Computed values

formula, space group, system, method, remark, result, measured
TiBiFe2O6, "R3, No. 146", "(0001) biaxial strain, ε = +2%", DFT (PBEsol), -, volume 11 Å³ per atom, -
BaSrZr2O6, Fm-3m, at 4 GPa, HSE06@PBE, -, theoretical smallest direct gap 5.196 eV, -
Be3CdO4, Amm2, on the lattice of Be3ZnO4, DFT (PBE), -, mean distance to the nearest neighbour 1.640 Å; mean distance from the Cd site to its 4 nearest neighbours 2.051 Å, -
GeSiCSn, "Pmm2, No. 25", at p = 10 GPa, PBEsol+D3(BJ), -, density of states within about 0.2 eV of the Fermi level 0.239 states/eV per atom; mean Fermi velocity 8.894 10⁵ m/s, -
epsilon-In2S3, -, "(0001) biaxial strain, ε = +2.4%", DFT (PBE), doubtful: the gap is so narrow that the bands may be crossed or inverted, theoretical smallest direct gap 0.254 eV, "unstrained In2S3 (β, I41/amd): smallest direct gap 2.03 eV (300 K, optical)"
ZrTa, "P-3m1, No. 164", -, DFT (PBEsol), -, lowest optical phonon at the zone centre (negative if imaginary) -98.36 cm⁻¹, -
AgCuNiSn, "R3m, No. 160", at p = 20 GPa, DFT (LDA), -, density of states within about 0.2 eV of the Fermi level 0.371 states/eV per atom, -
InGa6AlN8, Cm, +1.5% uniaxial strain along [100], HSE06@PBE, -, theoretical band gap 2.6 eV, -
VCr2O6, Cmmm, -, DFT (PBEsol), -, volume 9 Å³ per atom, -
WSeTe, -, sheet, hybrid DFT (HSE06), -, theoretical band gap 2.0 eV, -
ordered Sc0.5In0.25Al0.25N, "Cmmm, No. 65", -, DFT (PBE), doubtful, static dielectric constant 51, -
PtSiCSn, "P3m1, No. 156", "under biaxial strain of +1.5% in the (0001) plane, other dimensions fixed", rev-vdW-DF2, -, "density of states within about 0.2 eV of the Fermi level 0.333 states/eV per atom; energy relative to the unstrained cell 4.923 meV/atom; mean in-plane stress, positive in tension 3.175 GPa", -
Tl2CdSnTe4, "I-42m, No. 121", -1.5% uniaxial strain parallel to [110], DFT (PBE), doubtful, electron effective mass 0.18 electron masses, -
WHfV2O8, Cmmm, spins alternating (001) planes, vdW-DF, -, theoretical band gap 0.0 eV, -
tetragonal WSi2, "I4/mmm, No. 139", -1% uniaxial strain parallel to [001], DFT (r2SCAN), -, theoretical band gap 0.0 eV, "WSi2 (hexagonal, P6222): band gap 0.4 eV (film, from temperature dependence of resistivity, resistivity versus temperature)"
WS3, "P4/nmm, No. 129", -, AM05, doubtful: it relaxed to a cell whose proportions differ from the given one's by over 8%, volume 29 Å³ per atom, -
ordered SnS0.5Se0.5, "R-3m, No. 166", "(10-10) biaxial strain, ε = -1%", PET-OMAD-S (machine-learned potential), -, volume 25 Å³ per atom, -
ordered W0.5Mo0.5SSe, -, "2D sheet, isotropic in-plane strain of +1.5%", GFN1-xTB (tight binding), -, theoretical smallest direct gap 1.510 eV, -
La2MnAlO6, "P4/mmm, No. 123", at p = 4 GPa, CHGNet 0.3.0 (machine-learned potential), -, volume 11 Å³ per atom, -
KBaI3, "Pnma, No. 62", -, DFT (r2SCAN), -, volume 50 Å³ per atom, -
Sr2TaSnO6, "P4/mmm, No. 123", -, MACE-MPA-0 (machine-learned potential), -, bulk modulus 93 GPa, -
Fe2GaN, P21, +3% biaxial strain in the (010) plane, PET-OMat-S (machine-learned potential), -, volume 11 Å³ per atom, -
SnPbO2, "Cm, No. 8", -, rVV10, -, volume 19 Å³ per atom, -
ordered Mg0.25Zn0.75O, "Amm2, No. 38", -, DFT (PBE), doubtful, static dielectric constant 9, -